Computed values

[GW (G0W0@LDA)] cubic zirconia in Fm-3m, cubic, pressurized to 5 GPa: calculated band gap = 4.99 eV; vs experiment: ZrO2 (cubic fluorite, Fm-3m) at ambient pressure: band gap = 5.8 eV (indirect)